Formula	Symmetry	Method	E$_{f}$ [eV atom⁻¹]
La$_{2}$Pd$_{21}$Si$_{6}$ (lanthanum palladium silicide)	Fm$\bar{3}$m	r2SCAN meta-GGA	-0.74
La-Mg-Pt compound LaMgPt$_{4}$	F$\bar{4}$3m	r2SCAN meta-GGA	-0.96
Mn(N$_{2}$H$_{5}$)$_{2}$(SO$_{4}$)$_{2}$	P$\bar{1}$	r²SCAN+U+rVV10	-0.96
La$_{2}$Sc$_{2}$Ga$_{2}$O (lanthanum scandium gallium oxide)	I4/mmm	r2SCAN meta-GGA	-1.44
CsAgMnCl6	P312	r²SCAN+U+rVV10	-1.20
KPt$_{3}$AlO$_{8}$ (potassium platinum aluminum oxide)	Cm	r2SCAN meta-GGA	-1.33
Y-Cu-Ga compound Y$_{2}$Cu$_{3}$Ga	Imm2	r2SCAN meta-GGA	-0.34
K$_{3}$Na$_{2}$AlF$_{9}$ (potassium sodium aluminum fluoride)	P$\bar{3}$m1	r2SCAN meta-GGA	-3.08
K2SrThTe4	P2/m	r²SCAN+rVV10	-1.60
Cs$_{2}$HoTmSe$_{4}$ (cesium holmium thulium selenide)	P2/m	r²SCAN+rVV10	-2.03
Y$_{2}$Zr$_{2}$S$_{7}$ (yttrium zirconium sulfide)	Imm2	r2SCAN meta-GGA	-1.99
Sc$_{8}$P$_{3}$Se$_{4}$	C2/m	r2SCAN meta-GGA	-1.67
Zr4Sn2CN	P-3m1	r2SCAN meta-GGA	-1.05
GaSnSbO6	P-31c	r2SCAN meta-GGA	-1.77
Zr$_{3}$VF$_{15}$ (zirconium vanadium fluoride)	R$\bar{3}$c	r²SCAN+U	-3.88
La$_{2}$Pd$_{4}$ZnAs$_{3}$ (lanthanum palladium zinc arsenide)	P$\bar{4}$m2	r2SCAN meta-GGA	-0.98
Mg-Cu-Ga compound Mg$_{2}$Cu$_{5}$Ga$_{4}$	Fmmm	r2SCAN meta-GGA	-0.10
AuSe$_{4}$S$_{2}$Cl$_{2}$	P$\bar{1}$	r²SCAN+rVV10	-0.12
C$_{7}$H$_{5}$N$_{3}$O$_{6}$	P$\bar{1}$	r²SCAN+rVV10	-0.10
Gd-Pd-Cd compound Gd$_{4}$PdCd	F$\bar{4}$3m	r2SCAN meta-GGA	-0.42
Ba-Sr-Cu compound BaSr$_{3}$Cu	Pm$\bar{3}$m	r2SCAN meta-GGA	0.02
Cs$_{5}$GaAs$_{2}$ (cesium gallium arsenide)	R$\bar{3}$m	r²SCAN+rVV10	-0.39
Ca$_{8}$Pd$_{2}$Sb (calcium palladium antimonide)	C2/m	r2SCAN meta-GGA	-0.49
Zr-Pt-Ga compound ZrPtGa	P$\bar{6}$2c	r2SCAN meta-GGA	-1.08
La-Cu-Al compound La$_{2}$Cu$_{7}$Al	P$\bar{4}$m2	r2SCAN meta-GGA	-0.17
Hf-Zr-Ti-Nb compound HfZrTiNb	P4mm	r2SCAN meta-GGA	0.09
AgAl$_{2}$O(BO$_{3}$)$_{2}$	C2	r2SCAN meta-GGA	-2.39
Sr$_{2}$ErBiO$_{6}$ (strontium erbium bismuth oxide)	P2$_{1}$/c	r2SCAN meta-GGA	-2.70
KCe$_{2}$Ag$_{3}$S$_{6}$ (potassium cerium silver sulfide)	C2/m	r²SCAN+rVV10	-1.21
YPd3Au9	C2/m	r2SCAN meta-GGA	-0.27
K$_{2}$MgGeTe$_{4}$	I$\bar{4}$2m	r²SCAN+rVV10	-0.85
LiCuInF$_{6}$ (lithium copper indium fluoride)	P4$_{2}$nm	r2SCAN meta-GGA	-2.55